First-principles data

Pt5Ag in P4/mmm, #123, neutral silver-site vacancy (VAg), 24 atoms/cell by HSE06 => mean density of states in a window of roughly ±0.4 eV centred on E_F 0.942 states/eV per atom
K2TiSnO6 in P4mm, #99 by r2SCAN (remark: doubtful) => mean density of states in a window of roughly ±0.4 eV centred on E_F 0.368 states/eV per atom
BaRu2O6 in P-31m, #162, chlorine substituting for oxygen (ClO), 16.7% Cl-doped by mTASK (remark: doubtful: the average over energy may be far from the value at the Fermi level itself, and can even change the other way) => mean density of states in a window of roughly ±0.4 eV centred on E_F 0.503 states/eV per atom
In3GaSb4 in Pm-3m, #221 by r2SCAN => mean density of states in a window of roughly ±0.4 eV centred on E_F 0.557 states/eV per atom
Ni2InBi in P-6m2, #187, tin substituting for bismuth (SnBi) (site 1 of 2), sublattice concentration 1/9 by r²SCAN+SOC => mean density of states in a window of roughly ±0.4 eV centred on E_F 0.603 states/eV per atom
Zr4ZnInC2 in P-6m2, #187, cadmium substituting for zinc (CdZn), sublattice concentration 1/4 by PBEsol => mean density of states in a window of roughly ±0.4 eV centred on E_F 0.554 states/eV per atom
Cr2Hf2C3 in R3m, #160 by rev-vdW-DF2 => mean density of states in a window of roughly ±0.4 eV centred on E_F 0.534 states/eV per atom, largest atomic spin magnetic moment 0.000 Bohr magnetons
LaPt4Ag in F-43m, #216, cadmium substituting for silver (CdAg), sublattice concentration 1/4 by r²SCAN-L => mean density of states in a window of roughly ±0.4 eV centred on E_F 0.561 states/eV per atom
InGa4As2Sb3 in R3m by PBEsol (remark: doubtful: it relaxed to a cell whose proportions differ from the given one's by over 8%) => mean density of states in a window of roughly ±0.4 eV centred on E_F 0.043 states/eV per atom
Y5Rh2Pd in Fmmm, #69, neutral palladium antisite on the rhodium site (PdRh), 32 atoms/cell by PBEsol (remark: doubtful: it relaxed to a cell whose proportions differ from the given one's by over 8%) => mean density of states in a window of roughly ±0.4 eV centred on E_F 0.883 states/eV per atom
La3FeGa3Ge2 in P31m, #157, neutral hydrogen interstitial (H_i), 27 atoms/cell by r²SCAN+rVV10 => mean density of states in a window of roughly ±0.4 eV centred on E_F 0.409 states/eV per atom, spin polarization near E_F -0.03 %, net magnetic moment of the simulation cell (spin only) 5.304 Bohr magnetons, largest atomic spin magnetic moment 2.299 Bohr magnetons
Ru3NiAl6 in Amm2, #38, neutral aluminum-site vacancy (VAl) (site 1 of 6), 30 atoms/cell by HISS (remark: doubtful: the average over energy may be far from the value at the Fermi level itself, and can even change the other way) => mean density of states in a window of roughly ±0.4 eV centred on E_F 0.196 states/eV per atom
V2CrMn in P4/mmm, Mo substituting for Cr, 1 in 8 by HSE06 => mean density of states in a window of roughly ±0.4 eV centred on E_F 0.482 states/eV per atom
Ti4P3 in I-43d, As substituting for P, 1 in 12 by mBEEF => mean density of states in a window of roughly ±0.4 eV centred on E_F 0.669 states/eV per atom
V5B2C in I4/mcm, Ti substituting for V (8-fold site), 10% Ti by r²SCAN+D3(BJ) => mean density of states in a window of roughly ±0.4 eV centred on E_F 0.517 states/eV per atom
InAl5P3As3 in P3m1 by HSE06 => mean density of states in a window of roughly ±0.4 eV centred on E_F 0.157 states/eV per atom